First-principles data

Within r2SCAN meta-GGA, a Zn atom (bonded to 4 O; to 5 O without the defect; 2.94 Å from the defect) at interstitial H (charge -1; as a hydroxyl; nearest metals Zn at 2.2 Å, In at 2.6 Å, Zn at 2.9 Å, In at 3.1 Å and In at 3.1 Å) in amorphous In-Zn mixed oxide with a molar In-to-Zn ratio of 2:1 (remark: not checked against measurements; a learned potential made the glass; the structure isn't a minimum in HSE06; it may ionize in a larger cell; metals trap two of the electrons, and in HSE06 such forms are almost never as stable as charge +1; includes a lasting rearrangement of the glass; without the cell's charged background, about 0.2 eV higher per unit of positive charge; with the core hole its sign may differ) is found to have a Zn 1s XPS binding energy shift (initial-state approximation) referenced to the mean of all Zn sites in the defect-free film of -0.39 eV and an initial-state contribution to the Zn 1s binding energy shift, referenced to the same atom with no defect present of -0.21 eV.
Within r2SCAN + transition-state theory, interstitial H in amorphous InGaZnO4 (cooled at 270 K/ps) (168-atom sample no. 7) (remark: a learned potential made the glass; not checked against measurements) is found to have a ratio of proton to deuteron diffusivity at 100 °C of 1.8, a ratio of proton to deuteron diffusivity at 200 °C of 1.6, a ratio of proton to deuteron diffusivity at 300 °C of 1.6 and a ratio of proton to deuteron diffusivity at 400 °C of 1.5.
Within HSE06 on r2SCAN geometries, B solute atom at an C lattice site, coherent TB on (111), in cubic CSi (#216) (rotational twin, defect charge q = -1) (remark: not checked against measurements) is found to have a dopant segregation energy at the site closest to the fault plane, taken from the side of the polar fault with the lower dopant energy, negative values meaning segregation is favored of 0.101 eV and a dopant segregation energy at the most favorable site near the fault, taken from the side of the polar fault with the lower dopant energy, negative values meaning segregation is favored of -0.032 eV.
the appearance of I⁺ from gaseous CH2I2 under electron impact (co-products: CH2I + 2 e⁻) was studied in B2GP-PLYP-D3(BJ)//ωB97X-D3(BJ) (remark: this method's mean absolute error is over its lab check's limit), where its 0 K thermochemical threshold energy equals 12.39 eV.
Within r2SCAN with a full core hole, an O atom (neighbours In at 2.17 Å (which has 5 O), In at 2.17 Å (5 O), In at 2.19 Å (6 O), In at 2.31 Å (6 O)) in amorphous In-Ga oxide (In:Ga = 1:1) (defect-free, quenched sample 4, 1 eV broadening, energy scale calibrated to ZnO's measured peak) (remark: not checked against measurements; a learned potential made the glass) is found to have a X-ray absorption cross-section σ at O K-edge peak 1 of 2 of 1.17 Mb and a X-ray absorption cross-section σ at the 2nd of 2 O K-edge peaks of 0.93 Mb.
Within r2SCAN on r2SCAN+rVV10 geometries, a C atom (in C2H6N; bonded to 3 H and N; one of 2 alike) of reacted Ta(NMe2)5 (split into C8H24N4Ta (on Mo) and C2H6N (on Mo)) on bare Mo(110) (coverage 0.89 per nm²) (remark: other products may be lower) is found to have a ground-state partial charge on C from Bader analysis of 0.35 e, a QTAIM charge of C in the presence of the core hole, including the hole's charge of -0.77 e, a change in adsorbate Bader electron population from the ground state to the core-hole state (overestimates electron transfer) of 0.65 and a difference between the highest and lowest initial-state C 1s shifts of like atoms of 0.06 eV.
the aqueous oxidation of the Si-Si bond of SiH(OH)-Si on an edge of a ten-atom cage cut from silicon and capped with H, as on a (100) face (a cluster model of silicon) by H2O2 (3 further explicit waters, etchant at 1 mol/L, multistep oxidation) was studied in LC-ωPBE-D3(BJ)/SMD//B3LYP-D4 (remark: this method missed its lab check; the change with temperature is unreliable), where its log10 k (Eyring, per bond, k in s⁻¹, 80 °C, 1 M etchant) equals -4.4.
The reaction Si(nPr)(OMe)3 → Si(nPr)(OMe)2* + OMe* (Si(nPr)(OMe)3 = trimethoxy(propyl)silane) on non-crystalline Ta2O5 with 4.7 surface OH groups per square nanometer (A = 1.27 nm² per cell) was studied in r2SCAN+rVV10 (remark: one patch of a glass that a learned potential made; the slab has a lower form), where its dTS(Si–O) of the bond formed in the reaction equals 1.79 angstrom, its dTS(O–Ta) of the bond formed in the reaction equals 2.04 angstrom, its dTS(Si–O) of the bond cleaved in the reaction equals 1.99 angstrom and its lower limit of the transition-state imaginary frequency equals 35 cm^-1.